First-principles data

With DFT-PBE, we obtain for monoclinic Cs3BAs2 (space group C2/c) a total magnetic moment per atom of 0.0 μB per atom. With r2SCAN+rVV10, we obtain for Mn2Cu5GeAs2 (space group I4/mmm) a total magnetic moment per atom of 0.0 μB per atom. Calculations on monoclinic CoTi2O4 (space group C2/m) with r2SCAN+U yield a total magnetic moment per atom of 0.1 μB per atom. Calculations on rhombohedral calcium ferrate(IV) (space group R3) with r2SCAN+U yield a total magnetic moment per atom of 0.8 μB per atom. Calculations on anti-Ruddlesden-Popper Ca4P2O with vdW-DF-cx yield a total magnetic moment per atom of 0.0 μB per atom. With DFT-PBE, we obtain for β-cristobalite-type germanium(IV) oxide (space group I-42d) a total magnetic moment per atom of 0.0 μB per atom. Calculations on orthorhombic Li3CrMnP2 (space group Pccm) with DFT-r2SCAN yield a total magnetic moment per atom of 0.0 μB per atom. With DFT-HSE06, we obtain for monoclinic Al(CO3)(OH) (space group Cc) a total magnetic moment per atom of 0.0 μB per atom. With DFT-r2SCAN, we obtain for tetragonal SmMgSn2 (space group P4/mmm) (remark: 4f moments left out) a total magnetic moment per atom of 0.0 μB per atom. Calculations on orthorhombic PbThCl6 (space group F222) with DFT-PBE yield a total magnetic moment per atom of 0.0 μB per atom. Calculations on thortveitite-type chromium(II) pyrophosphate with r2SCAN+rVV10 yield a total magnetic moment per atom of 0.0 μB per atom. Calculations on cubic Ba8SiAs4Te4 (space group F-43m) with r2SCAN+rVV10 yield a total magnetic moment per atom of 0.0 μB per atom. With r2SCAN+U, we obtain for triclinic MnP4O11 (space group P-1) (remark: the magnetic order is undecided) a total magnetic moment per atom of 0.0 μB per atom. With DFT-r2SCAN, we obtain for Na2CoMnO4 (space group Imma) a total magnetic moment per atom of 0.0 μB per atom. With r2SCAN+U, we obtain for monoclinic SrLaFeSnO6 (space group Pc) a total magnetic moment per atom of 0.0 μB per atom. With DFT-r2SCAN, we obtain for rhombohedral Y2Rh3Ga (space group R-3m) a total magnetic moment per atom of 0.0 μB per atom. With r2SCAN+U, we obtain for monoclinic MnTcI2Cl4 (space group C2) a total magnetic moment per atom of 0.0 μB per atom. With DFT-r2SCAN, we obtain for Pb3O(OH)2I2 (space group C2/m) a total magnetic moment per atom of 0.0 μB per atom. Calculations on tetragonal BaMg4GeSi2 (space group P4/mmm) with DFT-r2SCAN yield a total magnetic moment per atom of 0.0 μB per atom. Calculations on Li2NiGa2 (space group R3m) with DFT-r2SCAN yield a total magnetic moment per atom of 0.0 μB per atom. Calculations on orthorhombic nitrosyl iodide (space group Pmc21) with r2SCAN+D4 yield a total magnetic moment per atom of 0.0 μB per atom. Calculations on tetragonal LuBiTa2O8 (space group I-4) with DFT-r2SCAN yield a total magnetic moment per atom of 0.0 μB per atom. With r2SCAN+U, we obtain for monoclinic CsBa2Cr2F9 (space group C2) (remark: the magnetic order is undecided) a total magnetic moment per atom of 0.6 μB per atom. With r2SCAN+U, we obtain for La2CrO2Br4 (space group P21) a total magnetic moment per atom of 0.0 μB per atom.